First-principles data

1. SnIn$_2$Y (I$\bar{4}$m2): r²SCAN Y 4d PDOS per atom integrated over occupied states 2.4, normalized first moment of the occupied Y 4d projected density of states about E$_F$ -2.04 eV, In 5s PDOS per atom integrated over occupied states 1.2, normalized first moment of the occupied In 5s projected density of states about E$_F$ -5.18 eV, In 5p PDOS per atom integrated over occupied states 1.9, normalized first moment of the occupied In 5p projected density of states about E$_F$ -3.14 eV
2. BaPd2SbP (I4/mmm): r²SCAN Sb 5p PDOS per atom integrated over occupied states 3.8, normalized first moment of the occupied Sb 5p projected density of states about E$_F$ -2.89 eV, P 3p PDOS per atom integrated over occupied states 3.8, normalized first moment of the occupied P 3p projected density of states about E$_F$ -3.35 eV
3. Zn$_3$LaAs$_3$ (Ama2): r²SCAN La 5d PDOS per atom integrated over occupied states 2.0, La 4f PDOS per atom integrated over occupied states 0.2, centre of gravity of the occupied La 4f states with respect to the top of the valence band -1.78 eV, Zn 3d PDOS per atom integrated over occupied states 10, centre of gravity of the occupied Zn 3d states with respect to the top of the valence band -7.33 eV, As 4s PDOS per atom integrated over occupied states 1.7
4. LiCmOSe (P4/nmm): r²SCAN Se 4p PDOS per atom integrated over occupied states 5.0, centre of gravity of the occupied Se 4p states with respect to the top of the valence band -1.48 eV
5. C$_{26}$H$_{34}$Cl$_4$NOPPd (P1): r2SCAN+rVV10 Cl 3p PDOS per atom integrated over occupied states 5.3, centre of gravity of the occupied Cl 3p states with respect to the top of the valence band -1.98 eV
6. MoW$_2$Se$_4$S$_2$ (P3m1): r2SCAN+rVV10 W 5d PDOS per atom integrated over occupied states 4.9, centre of gravity of the occupied W 5d states with respect to the top of the valence band -3.49 eV, Mo 4d PDOS per atom integrated over occupied states 5.2, centre of gravity of the occupied Mo 4d states with respect to the top of the valence band -2.93 eV, Se 4p PDOS per atom integrated over occupied states 4.2, centre of gravity of the occupied Se 4p states with respect to the top of the valence band -3.50 eV
7. Na3AuTe2 (R-3c): r2SCAN+rVV10 Au 5d PDOS per atom integrated over occupied states 9.8, centre of gravity of the occupied Au 5d states with respect to the top of the valence band -3.33 eV, Te 5s PDOS per atom integrated over occupied states 1.8, centre of gravity of the occupied Te 5s states with respect to the top of the valence band -10.19 eV, Te 5p PDOS per atom integrated over occupied states 5.0, centre of gravity of the occupied Te 5p states with respect to the top of the valence band -1.38 eV
8. C$_5$H$_9$Br$_3$O$_2$ (P2$_1$/m): r2SCAN+rVV10 Br 4p PDOS per atom integrated over occupied states 5.0, centre of gravity of the occupied Br 4p states with respect to the top of the valence band -2.65 eV
9. Y$_6$As$_2$TeSe$_3$ (C2/m): r2SCAN+rVV10 Y 4d PDOS per atom integrated over occupied states 2.1, As 4s PDOS per atom integrated over occupied states 1.5, normalized first moment of the occupied As 4s projected density of states about E$_F$ -11.62 eV, As 4p PDOS per atom integrated over occupied states 3.9, normalized first moment of the occupied As 4p projected density of states about E$_F$ -3.49 eV, Te 5s PDOS per atom integrated over occupied states 1.6
10. BaSrSn6 (P-6m2): r²SCAN Ba 5p PDOS per atom integrated over occupied states 6.0, normalized first moment of the occupied Ba 5p projected density of states about E$_F$ -14.05 eV, Sn 5s PDOS per atom integrated over occupied states 1.7, normalized first moment of the occupied Sn 5s projected density of states about E$_F$ -6.90 eV, Sn 5p PDOS per atom integrated over occupied states 2.8, normalized first moment of the occupied Sn 5p projected density of states about E$_F$ -2.80 eV
11. HoNaRb$_2$F$_6$ (I4/m): r²SCAN Rb 4p PDOS per atom integrated over occupied states 6.0, centre of gravity of the occupied Rb 4p states with respect to the top of the valence band -6.80 eV, Ho 5d PDOS per atom integrated over occupied states 1.1, centre of gravity of the occupied Ho 5d states with respect to the top of the valence band -1.32 eV, F 2p PDOS per atom integrated over occupied states 5.7, centre of gravity of the occupied F 2p states with respect to the top of the valence band -0.67 eV
12. AlCuIrMg (F$\bar{4}$3m): r²SCAN Ir 5d PDOS per atom integrated over occupied states 8.5, normalized first moment of the occupied Ir 5d projected density of states about E$_F$ -2.97 eV, Cu 3d PDOS per atom integrated over occupied states 9.8, normalized first moment of the occupied Cu 3d projected density of states about E$_F$ -3.58 eV, Al 3p PDOS per atom integrated over occupied states 2.7, normalized first moment of the occupied Al 3p projected density of states about E$_F$ -4.11 eV
13. NbRb$_2$Cl$_4$F$_2$ (C2/m): r2SCAN+rVV10 F 2p PDOS per atom integrated over occupied states 5.5, centre of gravity of the occupied F 2p states with respect to the top of the valence band -6.02 eV
14. ZnPtIrSc (F$\bar{4}$3m): r²SCAN Sc 3d PDOS per atom integrated over occupied states 2.0, normalized first moment of the occupied Sc 3d projected density of states about E$_F$ -3.29 eV, Ir 5d PDOS per atom integrated over occupied states 8.3, normalized first moment of the occupied Ir 5d projected density of states about E$_F$ -2.85 eV, Pt 5d PDOS per atom integrated over occupied states 9.1, normalized first moment of the occupied Pt 5d projected density of states about E$_F$ -4.02 eV
15. Sc3Ni2In3 (P-62m): r²SCAN Sc 3d PDOS per atom integrated over occupied states 1.9, normalized first moment of the occupied Sc 3d projected density of states about E$_F$ -1.86 eV, Ni 3d PDOS per atom integrated over occupied states 8.9, normalized first moment of the occupied Ni 3d projected density of states about E$_F$ -1.91 eV, In 5s PDOS per atom integrated over occupied states 1.2, normalized first moment of the occupied In 5s projected density of states about E$_F$ -5.99 eV
16. LuRa$_2$PoO$_6$ (Fm$\bar{3}$m): r²SCAN O 2p PDOS per atom integrated over occupied states 5.1, normalized first moment of the occupied O 2p projected density of states about E$_F$ -2.93 eV
17. Al$_2$CuNi$_3$Ti$_2$ (P3m1): r²SCAN Al 3p PDOS per atom integrated over occupied states 2.6, normalized first moment of the occupied Al 3p projected density of states about E$_F$ -3.17 eV
18. PuAg$_2$KCl$_6$ (R$\bar{3}$): r2SCAN+U K 3p PDOS per atom integrated over occupied states 6.0, centre of gravity of the occupied K 3p states with respect to the top of the valence band -12.68 eV, Ag 4d PDOS per atom integrated over occupied states 9.9, centre of gravity of the occupied Ag 4d states with respect to the top of the valence band -2.11 eV, Pu 6d PDOS per atom integrated over occupied states 1.8, Pu 5f PDOS per atom integrated over occupied states 5.2
19. Ba$_8$Sb$_5$Br (I$\bar{4}$): r2SCAN+rVV10 Ba 5p PDOS per atom integrated over occupied states 6.0, centre of gravity of the occupied Ba 5p states with respect to the top of the valence band -13.53 eV, Sb 5s PDOS per atom integrated over occupied states 1.8, centre of gravity of the occupied Sb 5s states with respect to the top of the valence band -7.72 eV, Sb 5p PDOS per atom integrated over occupied states 5.0, centre of gravity of the occupied Sb 5p states with respect to the top of the valence band -0.93 eV
20. ErLaTe$_3$ (Cmcm): r2SCAN+rVV10 La 5d PDOS per atom integrated over occupied states 1.9, La 4f PDOS per atom integrated over occupied states 0.2, centre of gravity of the occupied La 4f states with respect to the top of the valence band -1.74 eV, Er 5d PDOS per atom integrated over occupied states 1.9, Te 5s PDOS per atom integrated over occupied states 1.7, centre of gravity of the occupied Te 5s states with respect to the top of the valence band -10.83 eV
21. Ba$_3$Cs$_2$I$_8$ (C2/m): r2SCAN+rVV10 Cs 5p PDOS per atom integrated over occupied states 6.0, centre of gravity of the occupied Cs 5p states with respect to the top of the valence band -6.88 eV, Ba 5p PDOS per atom integrated over occupied states 6.0, centre of gravity of the occupied Ba 5p states with respect to the top of the valence band -11.81 eV, I 5p PDOS per atom integrated over occupied states 5.8, centre of gravity of the occupied I 5p states with respect to the top of the valence band -0.65 eV
22. Al$_2$Cu$_2$Pd$_2$TiMg (P$\bar{4}$m2): r²SCAN Al 3p PDOS per atom integrated over occupied states 2.8, normalized first moment of the occupied Al 3p projected density of states about E$_F$ -3.26 eV
23. C$_4$H$_2$N$_3$O$_4$Rb (P2$_1$/c): r2SCAN+rVV10 N 2p PDOS per atom integrated over occupied states 3.3, centre of gravity of the occupied N 2p states with respect to the top of the valence band -4.28 eV, H 1s PDOS per atom integrated over occupied states 0.5, centre of gravity of the occupied H 1s states with respect to the top of the valence band -8.41 eV
24. Ca2Si8PoO20 (I422): r²SCAN Si 3p PDOS per atom integrated over occupied states 0.9, centre of gravity of the occupied Si 3p states with respect to the top of the valence band -4.98 eV, Po 6p PDOS per atom integrated over occupied states 1.5, centre of gravity of the occupied Po 6p states with respect to the top of the valence band -4.88 eV, O 2p PDOS per atom integrated over occupied states 5.2, centre of gravity of the occupied O 2p states with respect to the top of the valence band -2.96 eV